DFT results

crystal, symmetry, case, method, result
IrPd2Ni3Si3, "Amm2, no. 38", -, PET-OMat-S (machine-learned potential), bulk modulus 195 GPa
HfNbS4, P-3m1, -, PBE+D3(BJ), density of states within about 0.4 eV of the Fermi level 0.347 states/eV per atom
Ca2GaSb(010) slab, "Amm2, no. 38", thickness t = 6.9 Å, PBEsol, surface energy 0.8 J/m2
ordered SnS1.25Se0.75, "R3m, no. 160", -, r2SCAN, shear modulus (Hill average) 27.19 GPa; Young's modulus (Hill average) 67.12 GPa; elastic constant C11 85.44 GPa; elastic constant C12 25.03 GPa; elastic constant C13 17.91 GPa; elastic constant C33 86.34 GPa